DFT results

cubic lithium copper germanide (LiCu2Ge) in Fm-3m, #225; r²SCAN; average QTAIM charge of Li 0.85 e; average QTAIM charge of Cu -0.18 e; average QTAIM charge of Ge -0.48 e
orthorhombic intermetallic LaPdGa4 in Cmcm, #63; r²SCAN; R(450 nm) 62 %; R(550 nm) 65 %; R(633 nm) 67 %; R(650 nm) 68 %
monoclinic silver indium titanium telluride (AgInTiTe3) in P21/m, #11; r²SCAN+rVV10; volume 27.1 Å3/atom
SrZnSbF in P4/nmm; r²SCAN; electric field gradient (EFG) Vzz at strontium nuclei 3.24 ×10²¹ V/m²; electric field gradient asymmetry η at the strontium nucleus 0.00; absolute value of the nuclear quadrupole coupling constant of strontium 23.9 MHz; highest Sr NQR frequency 3.98 MHz; electric field gradient (EFG) Vzz at zinc nuclei -1.30 ×10²¹ V/m²; electric field gradient asymmetry η at the zinc nucleus 0.00
triclinic C11H12F6 in P-1, #2; r²SCAN+rVV10; m*h,a 5.3 mₑ
NaLi3MnH6 in R-3m; r²SCAN shifted to the HSE06 gap; refractive index n (λ → ∞) 1.78; clamped-ion dielectric permittivity ε(∞) 3.17; n at 589 nm 1.84; optical anisotropy Δn in the long-wavelength limit 0.006; birefringence Δn at 589 nm 0.012; energy at which direct absorption first reaches 1 per micrometre 2.65 eV
monoclinic barium palladium telluride (BaPd3Te2) in C2/m, #12; r²SCAN; R(450 nm) 34 %; R(550 nm) 34 %; R(633 nm) 27 %; R(650 nm) 26 %
orthorhombic PrFe(CN)6·4H2O in Cmcm, #63; r²SCAN+rVV10; average QTAIM charge of Pr 2.38 e; average QTAIM charge of Fe 1.22 e; average QTAIM charge of C 0.88 e; average QTAIM charge of O -1.25 e; average QTAIM charge of N -1.49 e; average QTAIM charge of H 0.63 e